Q: What does r2SCAN meta-GGA give for Ca at the Hf position complexed with Ca at the Hf position (CaHf–CaHf) in baddeleyite-type hafnia (remark: the host may rearrange around Ca_Hf–Ca_Hf(-1); the host may rearrange around Ca_Hf(0))?
A: The complex binding energy (Ca(Hf)^{-} + Ca(Hf)^{0} -> (Ca(Hf)–Ca(Hf))^{-}, positive if bound) is 1.05 eV.